Calculated properties

Q: What does HSE06 give for Ba4Lu2Hf4O15 [P2_1, No. 4]?
A: The formation energy from the elements is -3.45 eV atom⁻¹.

Q: What does r2SCAN give for Rb2KGaF6 [R3, No. 146]?
A: The volume is 17.8 Å³/atom.